DFT results

Compound & Method & Result \\
\hline
CH$_3$I* on mixed Ru/Si-terminated RuSi(110) (CsCl structure) & rev-vdW-DF2 & d(I_ads–Ru_surf), shortest 2.73 angstrom; adsorbate C–H bond length 1.09 angstrom; adsorbate C–I bond length 2.17 angstrom \\
atomic I on Ru(0001) & rev-vdW-DF2 & d(I_ads–Ru_surf), shortest 2.72 angstrom \\